Calculated properties

triclinic Y3Co2Sn3 (No. 2), substitutional Pb on the Sn site (3-fold site), site fraction 1/12; DFT-LDA (remark: doubtful: it includes the strain energy of another functional's geometry); ΔE_sub: 0.58 eV
orthorhombic KAgCO3 (potassium silver carbonate) (No. 73), substitutional S on the O site (4-fold site), site fraction 1/12; vdW-DF3-opt1 (remark: doubtful: it relaxed to a cell whose proportions differ from the given one's by over 8%); calculated max. energy gap near EF: 2.253 eV; calculated E_LUMO − E_HOMO: 2.253 eV
hexagonal SnO2 (tin dioxide) (No. 194); HSE; D_calc: 2.933 g/cm³; mean nearest-neighbour (NN) spacing: 1.906 angstrom; a-axis lattice constant: 6.227 angstrom; unit cell dimension c: 10.16 angstrom; average distance between Sn and its 4 nearest neighbours: 1.906 angstrom; vs experiment: SnO2 (tetragonal, hexagonal or orthorhombic): density 6.95 g/cm³
fluorite-type barium fluoride, substitutional Lu on the Ba site, site fraction 1/8; r²SCAN; a-axis lattice constant: 6.099 angstrom; avg. dopant–NN distance (8 neighbors): 2.293 angstrom; lattice volume change on a per-atom basis: -4.545 %
orthorhombic perovskite calcium zirconate; rSCAN; photon energy at which the absorption coefficient reaches 10 μm⁻¹: 4.924 eV; reflectivity at 589 nm: 12.85 %; index of refraction n for 589 nm light: 2.118; imaginary part of the refractive index at 589 nm: 0.000; index of refraction n for 193 nm light: 2.469; imaginary part of the refractive index at 193 nm: 1.235; vs experiment: refractive index 2.06 (orthorhombic perovskite, at 589 nm, greatest principal value)
Zr4IrGa (I422), neutral Ga vacancy, 24-atom cell, from the pure elements; PET-OMAD-S (machine-learned potential); E_f: 2.18 eV
monoclinic ordered Sn0.375Ge0.625Se0.625Te0.375 (No. 6), neutral vacancy on the Sn sublattice (next to 3 Se), 32-atom supercell, elemental reference states; rVV10; E_f: 1.93 eV
monoclinic Ti4GaGe7 (No. 5); DFT-LDA; average DOS within approximately ±0.4 eV of the Fermi level: 0.299 states/eV per atom
cubic BaIrGe (No. 198); vdW-DF; average DOS within approximately ±0.4 eV of the Fermi level: 0.613 states/eV per atom
orthorhombic AgCu5 (No. 38); MACE-MPA-0 (machine-learned potential); bulk modulus B0: 120 GPa
triclinic Sc4VFe3O12 (No. 2); r²SCAN; average distance between Fe and its 6 nearest neighbours: 2.027 angstrom
monoclinic CdGePAs (No. 9); MS1; calculated max. energy gap near EF: 0.621 eV; calculated E_LUMO − E_HOMO: 0.621 eV